| Formula | Symmetry | Theory | Calculated smallest valence-to-conduction band gap at the same k-point [eV] | Hole effective mass (harmonic mean over directions) [m_0] | Voigt–Reuss–Hill shear modulus [GPa] | Young's modulus E in the Hill approximation [GPa] | Elastic modulus C11 [GPa] | Elastic modulus C12 [GPa] |
|---|---|---|---|---|---|---|---|---|
| rhombohedral ordered MgSe0.5Te0.5 | R-3m | HSE | 2.089 | 0.321 | 38.09 | 93.73 | 108.8 | 32.88 |